- B1 indium mononitride, substitutional Cd impurity at the In site, site fraction 1/16: PBEsol mean density of states in a window of roughly ±0.4 eV centred on E_F 0.286 states/eV per atom
- Al5Ti2 (space group P-1, no. 2), neutral Al vacancy (site 1 of 3), periodic cell with 28 atoms: rev-vdW-DF2 mean density of states in a window of roughly ±0.4 eV centred on E_F 0.669 states/eV per atom
- La5NbO12Ta (space group C2, no. 5): MACE-MPA-0 (machine-learned potential) B_0 129 GPa
- Ag2CuS4Sn (space group I-4, no. 82), neutral Sn antisite on the Ag site (site 1 of 2), periodic cell with 32 atoms: r2SCAN mean density of states in a window of roughly ±0.4 eV centred on E_F 0.356 states/eV per atom
- Bi2NaO6Ta (space group R3, no. 146), neutral Ta antisite on the Na site, periodic cell with 40 atoms: r2SCAN avg. 1NN radial relaxation around the defect (+ outward, − inward) -0.324 Å, max. displacement of host atoms 0.918 Å
- PtRh (space group I41/amd, no. 141): r2SCAN+SOC mean density of states in a window of roughly ±0.4 eV centred on E_F 1.484 states/eV per atom
- Cd2Pb2SSn4Te7 (space group Cm, no. 8): PET-OMat-S (machine-learned potential) B_0 23 GPa
- AlCu2Pt2 (space group R-3m, no. 166), neutral Al vacancy, periodic cell with 35 atoms: LDA mean density of states in a window of roughly ±0.4 eV centred on E_F 0.573 states/eV per atom
- zinc metagermanate ilmenite, (10-11) facet, film thickness 8.2 Å: HSEsol ionisation energy 8.31 eV
- Al3Rh (space group P63/mmc, no. 194), substitutional Ni impurity at the Al site (3-fold site), site fraction 1/24: PET-OMat-S (machine-learned potential) ΔE_sub 0.08 eV
- Ta5WRu4 (space group P4/mmm), (110) surface, 4.5 Å film: PBEsol mean density of states in a window of roughly ±0.2 eV centred on E_F 0.875 states/eV per atom
- AsC2Mo6P (space group Amm2, no. 38): TM mean density of states in a window of roughly ±0.4 eV centred on E_F 0.709 states/eV per atom
- SSe7Sn3Ta (space group Pm, no. 6), two-dimensional crystal, 1-layer-thick film: r2SCAN+D3(BJ) average nearest-neighbor distance 2.628 Å, distance between the outermost atomic planes 3.243 Å, a-axis lattice constant 3.719 Å, unit cell dimension b 13.35 Å
- InIr2Sc (space group P4/mmm, no. 123), neutral Ir vacancy, periodic cell with 32 atoms: AM05 mean density of states in a window of roughly ±0.4 eV centred on E_F 0.300 states/eV per atom
- TiSnPtSe6 (space group P312), sheet, 1 layer: rVV10 electron affinity (EA) 5.53 eV
- Sb5Sc4Ti, slab model of the (001) surface, slab thickness ca. 14 Å, Miller indices {100} in the underlying cubic lattice, Y substitution at the outermost Sc positions: v2-sregTM mean density of states in a window of roughly ±0.2 eV centred on E_F 0.368 states/eV per atom
- ordered Mg0.5Hg0.5Te (space group Pmn21, no. 31), (100) facet, film thickness 4.6 Å: r2SCAN surface energy per unit area 0.22 J/m2
- AlB2-type zirconium boride, (10-11) facet, film thickness 12.9 Å: r2SCAN surface energy per unit area 2.94 J/m2
- gallium orthoniobate (space group Pnc2, no. 30), (110) facet, film thickness 8.5 Å: PBEsol ionisation energy 8.22 eV
- Fe3NiTi4 (space group Pmmm, no. 47), substitutional Zr impurity at the Ti site (next to 8 Fe), site fraction 1/16: LDA mean density of states in a window of roughly ±0.4 eV centred on E_F 0.849 states/eV per atom
- CrFeSi2Y (space group I-4m2, no. 119): LDA (remark: doubtful: it includes the strain energy of another functional's geometry) heat of formation -0.60 eV per atom
- GaHfMn4 (space group F-43m, no. 216), neutral Hf vacancy, 24-atom simulation cell, with respect to the elemental phases: PBEsol defect formation enthalpy ΔH_f 4.51 eV
- C5Nb2Ti3 (space group C2/m, no. 12), (110) facet, film thickness 8.7 Å: v2-sregTM computed bandgap energy 0.00 eV
- Al2AsGaSb2 (space group P3m1, no. 156): r2SCAN a-axis lattice constant 4.236 Å, length of lattice vector c 20.94 Å